Calculated properties

Compound	Symmetry	Method	Remark	Maximum zone-center phonon frequency (no LO-TO splitting) [cm^-1]
orthorhombic ZrCuGa	Pnma, orthorhombic	MACE-MPA-0 (machine-learned potential)	without LO-TO splitting	245